DFT results

At the LAK on r2SCAN geometries level, an O atom (bonded to 1 Ga and 2 Zn; 2.81 Å from the defect) at interstitial H (charge +1; as a hydroxyl; nearest metals In at 2.3 Å, Zn at 2.4 Å, Zn at 2.4 Å, Ga at 2.7 Å and In at 2.8 Å) in amorphous InGaZnO4 (cooled at 3 K/ps) (remark: such values missed their lab check; a learned potential made the glass; includes a lasting rearrangement of the glass) shows a ¹⁷O quadrupolar coupling constant C_Q of 3.30 MHz.